| Compound | Space group | Case | Theory | Result |
|---|---|---|---|---|
| 2H-silicon carbide | No. 186 | +1.5% biaxial strain in (0001), no Poisson relaxation | r2SCAN meta-GGA | elastic strain energy 8.289 meV atom⁻¹; avg. in-plane stress (+ = tension) 8.933 GPa |
| trigonal ordered In0.5Al0.5N | No. 156 | +1.5% biaxial strain in (0001), no Poisson relaxation | DFT-LDA | elastic strain energy 6.623 meV atom⁻¹; avg. in-plane stress (+ = tension) 5.584 GPa |
| Pt2NiCu3 | Cm | -1% biaxial strain in the (001) plane | GGA-PBEsol | elastic strain energy 3.299 meV atom⁻¹; avg. in-plane stress (+ = tension) -4.093 GPa |
| SnGe3 | P-4m2 | +2% biaxial strain in the (100) plane | PET-OMAD-S (machine-learned potential) | elastic strain energy 6.628 meV atom⁻¹; avg. in-plane stress (+ = tension) 2.061 GPa |
| monoclinic zinc metasilicate | No. 12 | ε_[010] = -0.75%, uniaxial | GGA-PBEsol | elastic strain energy 0.598 meV atom⁻¹; σ (uniaxial, tension positive) -2.277 GPa |
| tetragonal Co1 Ni2 Si6 | No. 139 | biaxial ε∥ = -0.5%, (110) plane | SevenNet-l3i5 (machine-learned potential) | elastic strain energy 0.195 meV atom⁻¹; avg. in-plane stress (+ = tension) -0.469 GPa |
| tetragonal tungsten(VI) oxide | No. 129 | +1.6% biaxial strain in (001), no Poisson relaxation | WC | elastic strain energy 12.43 meV atom⁻¹; avg. in-plane stress (+ = tension) 8.596 GPa |
| BiSbSeTe2 | - | sheet, +1% biaxial strain in its plane | GGA-PBEsol | elastic strain energy 1.311 meV atom⁻¹; mean in-plane stress (σxx + σyy)/2 (negative in compression) 0.785 N/m |